First-principles data

SrIn2P2 (space group R-3m), (11-20) face, 4.1 Å film by WC => electron affinity (EA) 2.38 eV
K2FeRuS6 (space group R3m) by WC => calculated electronic band gap 0.00 eV
Fe3Co3Ni (space group I4mm) by r2SCAN meta-GGA => magnetic moment 2.06 Bohr magnetons per atom
Hg2ZnTe3 (space group I-4m2), (100) face, 11.2 Å film by PET-MAD-S 1.6 (machine-learned potential) => surface energy γ 0.24 J m-2
CuAl2-type AgIn2, Cu incorporated on the Ag sublattice (Cu_Ag), 1 in 8 by r2SCAN meta-GGA (remark: doubtful: the k-mesh, or the interpolation on it, may be too coarse) => cell parameter a 6.886 Å, lattice constant c 5.577 Å
V3MoRu12 (space group Imm2) by HSE06 hybrid DFT => calculated electronic band gap 0.00 eV
TeAsI (space group P21/m), neutral As vacancy, 24-atom cell by r²SCAN+D3(BJ) (remark: doubtful: the moment doesn't fit the electron count, so bands are partly filled on this k-mesh) => cell spin magnetic moment 0.793 μB, largest atomic spin magnetic moment 0.117 μB
MoAl4 (space group P1) by r²SCAN+SOC => average DOS within approximately ±0.4 eV of the Fermi level 0.336 states/eV per atom
Ru3Co5 (space group Pmm2) by MACE-MPA-0 (machine-learned potential) => Debye temperature from elastic wave velocities 477.3 K
layered LiRhO2 (space group R-3m) by HSE06 hybrid DFT => calculated largest gap near EF 3.363 eV, calculated gap between the highest occupied and lowest unoccupied levels 3.363 eV
MgNiSi (space group Pnma), (010) face, 9.9 Å film by TM (remark: doubtful: it includes the strain energy of another functional's geometry) => surface energy γ 1.75 J m-2
Ta2N (space group P-31m), Cd substituting for Ta, 1 in 18 by r2SCAN meta-GGA => cell parameter a 5.316 Å, lattice constant c 4.932 Å, avg. dopant–NN distance (3 neighbors) 2.386 Å, change in cell volume per atom 1.149 %
NbTi2Si2C5 (space group P3m1), Ge substituting for C (next to 3 Si and 1 Ti), 1 in 15 by r²SCAN+rVV10 => ΔE_sub 1.60 eV
MgHg3S3Se (space group R3m), neutral Mg-on-Hg antisite defect (Mg_Hg) (next to 3 S and 1 Se), 32-atom cell by DFT-LDA => calculated gap between the highest occupied and lowest unoccupied levels 0.000 eV
RbAuC2 (space group P4/mmm) by r²SCAN+D3(BJ) => calculated largest gap near EF 2.185 eV, calculated gap between the highest occupied and lowest unoccupied levels 2.185 eV
Ni2AlO4 (space group I41/amd), Sn substituting for Al, 1 in 4 by r2SCAN meta-GGA => average DOS within approximately ±0.4 eV of the Fermi level 0.433 states/eV per atom, spin polarization around the Fermi energy 76.02 %, cell spin magnetic moment 13 μB, largest atomic spin magnetic moment 1.466 μB
CdZn7S7Se (space group Pm), neutral Cd self-interstitial (Cd_i), 32-atom cell by vdW-DF-cx => calculated largest gap near EF 0.412 eV, calculated gap between the highest occupied and lowest unoccupied levels 0.292 eV
WC-type ZrSe by r2SCAN meta-GGA => V/N 20.1 Å3/atom
Ca3SO5 (space group Imm2) by HSE06 hybrid DFT (remark: doubtful: the cell and its end members may not have kept one structure) => excess enthalpy over a mechanical mixture of Immm CaO2 and Immm CaS2 -14.92 meV/atom
Mg2ScZn (space group F-43m), neutral Sc-on-Mg antisite defect (Sc_Mg) (next to 4 Mg and 4 Zn), 32-atom cell by r2SCAN meta-GGA => mean outward relaxation of the nearest neighbours around the defect -0.001 Å, largest host-atom relaxation distance 0.024 Å
BaSi4O9 (space group P-6c2), Ir incorporated on the Si sublattice (Ir_Si) (4-fold site), 1 in 8 by SevenNet-0 (machine-learned potential) => ΔE_sub 7.97 eV
Cr2FePt9 (space group P4/mmm), neutral Pt-on-Fe antisite defect (Pt_Fe), 48-atom cell by r²SCAN+rVV10 => average DOS within approximately ±0.4 eV of the Fermi level 0.996 states/eV per atom, spin polarization around the Fermi energy 35.30 %, cell spin magnetic moment 39.62 μB, largest atomic spin magnetic moment 3.604 μB
Y2ScAlO6 (space group P21/c) by DFT (PBEsol) => hole conductivity effective mass (directional harmonic mean) 1.038 m_0, G_Hill 100.4 GPa, Young's modulus (Voigt–Reuss–Hill average) 256.4 GPa, Poisson's ratio νH in the Hill approximation 0.277, longitudinal sound velocity vl (polycrystalline) 7.931 km/s
Sr2Mg5In3 (space group P-4m2), neutral Sr interstitial, 30-atom cell by HSE06 hybrid DFT => average DOS within approximately ±0.4 eV of the Fermi level 0.354 states/eV per atom